First-principles data

compound; symmetry; functional; result; observed
orthorhombic ZrSi2N4; Imma; DFT (PBEsol); "ρ 4.781 g/cm3; mean distance to the closest neighbouring atom 1.869 angstrom; a 5.854 angstrom; lattice parameter b 5.885 angstrom; cell parameter along the c axis 8.204 angstrom; average bond length from Zr to its 6 closest atoms 2.127 angstrom"; -
hexagonal ThRhGa; P-62m; DFT (r2SCAN); "ρ 11.03 g/cm3; mean distance to the closest neighbouring atom 2.794 angstrom; a 7.182 angstrom; cell parameter along the c axis 4.093 angstrom; average bond length from Ga to its 6 closest atoms 2.789 angstrom"; a = 7.214, c = 4.044 Å (Fe2P type)
cubic Al4P3N; P-43m; DFT (PBEsol); "ρ 2.568 g/cm3; mean distance to the closest neighbouring atom 2.121 angstrom; a 5.179 angstrom; average bond length from N to its 4 closest atoms 1.991 angstrom; average bond length from P to its 4 closest atoms 2.339 angstrom"; -
AlN; P-6m2; r2SCAN+rVV10; "ρ 2.889 g/cm3; mean distance to the closest neighbouring atom 1.806 angstrom; average bond length from Al to its 3 closest atoms 1.806 angstrom"; AlN (phase not stated): density 3.26 g/cm³ (298 K, hexagonal)
tetragonal SnWO4; I41md; DFT (r2SCAN); "ρ 8.451 g/cm3; mean distance to the closest neighbouring atom 2.005 angstrom; a 6.656 angstrom; cell parameter along the c axis 6.502 angstrom; average bond length from Sn to its 6 closest atoms 2.125 angstrom; average bond length from W to its 6 closest atoms 2.003 angstrom"; -
orthorhombic HfTi3Si2Ge2; Fmmm; DFT (PBE); "ρ 6.693 g/cm3; mean distance to the closest neighbouring atom 2.663 angstrom; a 7.456 angstrom; lattice parameter b 7.609 angstrom; cell parameter along the c axis 9.157 angstrom; average bond length from Ti to its 12 closest atoms 2.864 angstrom"; -
tetragonal Li4Ag2BiSb; P-4m2; DFT (r2SCAN); "ρ 6.332 g/cm3; mean distance to the closest neighbouring atom 2.881 angstrom; average bond length from Bi to its 8 closest atoms 2.935 angstrom; average bond length from Sb to its 8 closest atoms 2.871 angstrom"; -
BaSrBi3Sb3; P-4m2; DFT (PBEsol); "ρ 8.315 g/cm3; mean distance to the closest neighbouring atom 3.478 angstrom; a 4.919 angstrom; cell parameter along the c axis 10.05 angstrom; average bond length from Bi to its 12 closest atoms 3.497 angstrom; average bond length from Sb to its 12 closest atoms 3.509 angstrom"; -
monoclinic NbMo3Te8; Pm; PBE+D3(BJ); "ρ 7.953 g/cm3; mean distance to the closest neighbouring atom 2.741 angstrom; a 6.404 angstrom; lattice parameter b 3.489 angstrom; cell parameter along the c axis 13.13 angstrom; conventional unit-cell parameter β 94.28 deg"; -
hexagonal BaSrPt10; P6/mmm; DFT (PBE); "ρ 15.51 g/cm3; mean distance to the closest neighbouring atom 2.790 angstrom; a 5.540 angstrom; cell parameter along the c axis 8.764 angstrom; average bond length from Ba to its 18 closest atoms 3.425 angstrom; average bond length from Sr to its 18 closest atoms 3.417 angstrom"; -
TiInO3; R3c; DFT (PBE); "ρ 5.925 g/cm3; mean distance to the closest neighbouring atom 2.032 angstrom; a 5.452 angstrom; cell parameter along the c axis 13.76 angstrom; average bond length from In to its 6 closest atoms 2.313 angstrom; average bond length from Ti to its 6 closest atoms 2.039 angstrom"; -
tetragonal AlGaP2; P-4m2; DFT (PBE); "ρ 3.153 g/cm3; mean distance to the closest neighbouring atom 2.383 angstrom; average bond length from Al to its 4 closest atoms 2.381 angstrom; average bond length from Ga to its 4 closest atoms 2.389 angstrom"; -
Y4MgZnS8; F-43m; DFT (PBEsol); "ρ 3.546 g/cm3; mean distance to the closest neighbouring atom 2.502 angstrom; a 10.96 angstrom; average bond length from Zn to its 4 closest atoms 2.392 angstrom; average bond length from Mg to its 4 closest atoms 2.461 angstrom"; -
monoclinic In2AlGaAs2Sb2; Pm; DFT (PBE); "ρ 5.006 g/cm3; mean distance to the closest neighbouring atom 2.586 angstrom; average bond length from Ga to its 4 closest atoms 2.640 angstrom; average bond length from Al to its 4 closest atoms 2.639 angstrom"; -
trigonal MgCd2Zn3Se6; P31m; DFT-LDA; "ρ 5.314 g/cm3; mean distance to the closest neighbouring atom 2.455 angstrom; a 7.021 angstrom; cell parameter along the c axis 6.728 angstrom; average bond length from Mg to its 4 closest atoms 2.508 angstrom; average bond length from Cd to its 4 closest atoms 2.574 angstrom"; -
hexagonal LaCu2Ni3; P6/mmm; DFT (PBEsol); "ρ 8.597 g/cm3; mean distance to the closest neighbouring atom 2.513 angstrom; a 5.016 angstrom; cell parameter along the c axis 3.919 angstrom; average bond length from Ni to its 6 closest atoms 2.460 angstrom; average bond length from Cu to its 6 closest atoms 2.436 angstrom"; -
monoclinic Bi3SbS2Te3Se; Cm; r2SCAN+D3(BJ); "ρ 6.947 g/cm3; mean distance to the closest neighbouring atom 2.869 angstrom; a 20.03 angstrom; lattice parameter b 4.203 angstrom; cell parameter along the c axis 7.286 angstrom; conventional unit-cell parameter β 96.57 deg"; -
CuAu-ordered Ga2AsP; -; DFT (PBE); "ρ 4.582 g/cm3; mean distance to the closest neighbouring atom 2.420 angstrom; average bond length from As to its 4 closest atoms 2.465 angstrom; average bond length from P to its 4 closest atoms 2.405 angstrom"; -
rhombohedral Ca3AsPO8; R3m; DFT (PBEsol); "ρ 3.778 g/cm3; mean distance to the closest neighbouring atom 1.776 angstrom; a 5.370 angstrom; cell parameter along the c axis 18.70 angstrom; average bond length from P to its 4 closest atoms 1.557 angstrom; average bond length from As to its 4 closest atoms 1.696 angstrom"; -
orthorhombic Pd2GeSi; Pmc21; DFT (PBE); "ρ 8.224 g/cm3; mean distance to the closest neighbouring atom 2.479 angstrom; a 3.545 angstrom; lattice parameter b 6.266 angstrom; cell parameter along the c axis 5.701 angstrom; average bond length from Pd to its 10 closest atoms 2.724 angstrom"; -
Mg2TiGeO6; R3; DFT (PBE); "ρ 4.268 g/cm3; mean distance to the closest neighbouring atom 1.917 angstrom; a 5.064 angstrom; cell parameter along the c axis 13.94 angstrom; average bond length from Ti to its 3 closest atoms 1.895 angstrom; average bond length from Ge to its 3 closest atoms 1.868 angstrom"; -
monoclinic Tl3AsSeS2; Cm; DFT (PBE); "ρ 6.551 g/cm3; mean distance to the closest neighbouring atom 2.629 angstrom; a 7.291 angstrom; lattice parameter b 10.55 angstrom; cell parameter along the c axis 6.153 angstrom; conventional unit-cell parameter β 117.1 deg"; -
cubic BaTiO3; Pm-3m; DFT-LDA; "ρ 6.357 g/cm3; mean distance to the closest neighbouring atom 2.130 angstrom; a 3.935 angstrom; average bond length from Ba to its 8 closest atoms 2.782 angstrom"; density 6.02 g/cm³ (cubic), a = 4.009 Å (cubic perovskite, above the Curie point)
Zn4TeS2Se; Pm; DFT (PBEsol); "ρ 4.995 g/cm3; mean distance to the closest neighbouring atom 2.374 angstrom; a 6.866 angstrom; lattice parameter b 3.971 angstrom; cell parameter along the c axis 6.879 angstrom; conventional unit-cell parameter β 109.4 deg"; -
rhombohedral Zr3SnGeC3; R3m; DFT (PBE); "ρ 5.802 g/cm3; mean distance to the closest neighbouring atom 2.223 angstrom; a 8.030 angstrom; cell parameter along the c axis 7.704 angstrom; average bond length from Sn to its 4 closest atoms 2.397 angstrom; average bond length from Zr to its 4 closest atoms 2.339 angstrom"; -
NaAgF2; P4/mmm; DFT (PBEsol); "ρ 5.009 g/cm3; mean distance to the closest neighbouring atom 2.396 angstrom; average bond length from Ag to its 6 closest atoms 2.410 angstrom; average bond length from Na to its 6 closest atoms 2.410 angstrom"; -
cubic MgCdAl4O8; F-43m; DFT (PBEsol); "ρ 4.390 g/cm3; mean distance to the closest neighbouring atom 1.944 angstrom; a 8.261 angstrom; average bond length from Al to its 6 closest atoms 1.935 angstrom"; -
rhombohedral Na3AgTa2Sb2O12; R3; DFT (PBE); "ρ 6.673 g/cm3; mean distance to the closest neighbouring atom 2.077 angstrom; a 5.537 angstrom; cell parameter along the c axis 27.39 angstrom; average bond length from Ag to its 3 closest atoms 2.399 angstrom; average bond length from Na to its 3 closest atoms 2.398 angstrom"; -
tetragonal BaMg2Sb2; P4/nmm; DFT (PBEsol); "ρ 4.837 g/cm3; mean distance to the closest neighbouring atom 3.019 angstrom; a 5.279 angstrom; cell parameter along the c axis 10.58 angstrom; average bond length from Sb to its 4 closest atoms 2.898 angstrom"; BaMg2Sb2 (Al2CaSi2 type, P-3m1): density 4.47 g/cm³ (X-ray density)
tetragonal Pt8Si3Ge; I4/mmm; DFT (PBEsol); "ρ 15.27 g/cm3; mean distance to the closest neighbouring atom 2.467 angstrom; a 5.575 angstrom; cell parameter along the c axis 12.02 angstrom; average bond length from Si to its 8 closest atoms 2.468 angstrom; average bond length from Ge to its 8 closest atoms 2.512 angstrom"; -
ZrTiCl8; P2; PBE+D3(BJ); "ρ 2.707 g/cm3; mean distance to the closest neighbouring atom 2.325 angstrom; a 6.052 angstrom; lattice parameter b 7.284 angstrom; cell parameter along the c axis 6.186 angstrom; conventional unit-cell parameter β 108.0 deg"; -
cubic AlGa3Sb4; P-43m; DFT (PBEsol); "ρ 5.225 g/cm3; mean distance to the closest neighbouring atom 2.651 angstrom; a 6.126 angstrom; average bond length from Ga to its 4 closest atoms 2.649 angstrom; average bond length from Al to its 4 closest atoms 2.662 angstrom"; -